DFT results

Within PBE+D3(BJ), HfSnP2I2 (Pm) is found to have an a-axis length of 6.091 Å, a cell length b of 3.874 Å, a lattice parameter c of 7.024 Å, a mass per unit volume of 6.142 g/cm3, a ⟨dNN⟩ of 2.682 Å and an angle between the a and c axes of the conventional cell of 91.35 degrees. Within r2SCAN+D3(BJ), HfTiS4 (P-3m1) (+1% biaxial strain in the (0001) plane) is found to have an a-axis length of 3.558 Å, a lattice parameter c of 11.48 Å, a mass per unit volume of 4.678 g/cm3, a ⟨dNN⟩ of 2.487 Å, a d_min(Hf–first shell) of 2.520 Å and a longest Hf–neighbour distance in the first coordination sphere of 2.520 Å. Within PBE, GaAlO3 (R3c) ((0001)-plane biaxial strain: -1%) is found to have an a-axis length of 4.890 Å, a lattice parameter c of 13.43 Å, a mass per unit volume of 5.185 g/cm3, a ⟨dNN⟩ of 1.891 Å, a d_min(O–first shell) of 1.882 Å and a longest O–neighbour distance in the first coordination sphere of 2.108 Å. Within PBE, DyCr4Al8 (I4/mmm) is found to have an a-axis length of 8.928 Å and a lattice parameter c of 5.052 Å. Experimentally, it has a = 8.87 Å (CeMn4Al8 type).